First-principles data

RhAl (space group Pm3̄m, cubic), Mg randomly substituted for Al, 6.1 per 100 lattice sites, or 12% of the Al sites | r²SCAN on PBEsol geometries | g(EF), electronic density of states per atom at the Fermi level: 0.12 states/(eV atom)
CoSi (space group P2₁3, cubic), B randomly substituted for Si, 12.0 per 100 lattice sites, or 24% of the Si sites, begun with parallel moments | LDA on PBEsol geometries | g(EF), electronic density of states per atom at the Fermi level: 0.74 states/(eV atom)